HSE06@PBE predicts that a Sn-on-Ge substitution (Sn_{Ge}) (next to 4 Ge) in Ge2Si (I-4m2) (1 in 20) has a theoretical largest Eg near the Fermi energy of 0.982 eV and a theoretical HOMO-LUMO energy gap ΔEHL of 0.982 eV. r²SCAN predicts that the (100) Ag3Mg surface (I4/mmm) (4.1 Å film) has a vacuum work function of 4.08 eV. r²SCAN predicts that MoTa3W2Nb4 (Amm2) has a formation energy per atom of -0.05 eV atom⁻¹. PBEsol predicts that neutral interstitial C (C_{i}) in BaB6 (barium boride) (R-3m) (under +3% of biaxial strain in the (111) plane, 28-atom cell) has a greatest distance moved by any host atom of 0.421 Å. rSCAN predicts that NbC (columbium carbide) (I4/mmm) (under +1.6% of biaxial strain in the (001) plane) has a near-Fermi-level density of states (DOS, window half-width ≈ 0.4 eV) of 0.356 states/eV per atom. LDA gives neutral interstitial H (H_{i}) in ZrTe2 (zirconium(IV) telluride) (P-3m1) (under -0.75% of biaxial strain in the (0001) plane, 27-atom cell) a near-Fermi-level density of states (DOS, window half-width ≈ 0.4 eV) of 0.353 states/eV per atom. LDA gives the (100) NiHfGeSi surface (Pmn21) (5.8 Å film) a vacuum work function of 4.49 eV. LDA predicts that Ni4Pt2CoMnMo8 (I4/mmm) has a magnetic moment of 0.05 μ_B/atom. r2SCAN+D3(BJ) gives the (010) surface plane of InSb (indium monoantimonide) (Pmmn) (12.2 Å film) a near-Fermi-level density of states (DOS, window half-width ≈ 0.2 eV) of 0.538 states/eV per atom. LDA predicts that the (100) SnPbTl2Te4 surface (C2/m) (14.8 Å film) has a theoretical energy band gap of 0.00 eV. vdW-DF-cx predicts that a S-on-N substitution (S_{N}) (next to 3 Al and 3 Sc) in AlScYN3 (P3m1) (1 in 12) (remark: doubtful: it includes the strain energy of another functional's geometry) has a substitution energy E_sub of 1.26 eV. r²SCAN gives the (111) surface of diamond-cubic Ge (Fd-3m) (16.4 Å film, hydrogen-capped) an electron affinity χ of 3.94 eV. r²SCAN gives a neutral vacant Zr site (Va_{Zr}) in Ti3Zr2N5 (R-3m) (40-atom cell, from the pure elements) (remark: doubtful: it includes the strain energy of another functional's geometry) a formation energy E_f of 2.37 eV. r2SCAN0 gives an I-on-Se substitution (I_{Se}) in Cu2ZnSnSe4 (copper zinc tin selenide) (I-42m) (1 in 20) a maximum local spin moment of 0.058 Bohr magnetons. PBEsol gives the (010) SnHfO4 surface (P21/m) (3.5 Å film) a theoretical lowest direct bandgap of 2.867 eV. PBEsol predicts that the (11-20) surface of Ga2PAs (P3m1) (3.9 Å film) has an electron affinity χ of 3.83 eV. PBEsol predicts that a neutral N vacancy (site 1 of 2) in β-Si3N4 (P63/m) (28-atom cell, Si-rich) has a formation energy E_f of 3.63 eV. LDA gives a sheet of HfTe2 a near-Fermi-level density of states (DOS, window half-width ≈ 0.4 eV) of 0.189 states/eV per atom. PBEsol gives the (110) CsCl-type OsTi surface (10.8 Å film) a mean nearest-neighbour distance of 2.598 Å, a film thickness (nucleus to nucleus) of 8.705 Å and a closest atom–atom distance of 2.525 Å. PBEsol predicts that CdMgCs2Br6 (P-3m1) (remark: doubtful) has a hole conductivity effective mass (directional harmonic mean) of 1.276 m₀. r2SCAN+D3(BJ) gives a sheet of TaHfTe4 (P2/m) (2 layers) a cleaving energy of 0.42 J m-2. PET-OMat-S (machine-learned potential) predicts that the (101) WHfO4 surface (P4/mmm) (5.7 Å film) has a surface energy σ of 1.02 J m-2. r2SCAN+rVV10 gives Pt2Sr (Fd-3m) (remark: doubtful: it includes the strain energy of another functional's geometry) a formation energy per atom of -0.94 eV atom⁻¹. LDA predicts that the (11-20) HfSiC2 surface (R3m) (8.3 Å film) has an ionisation energy of 4.07 eV.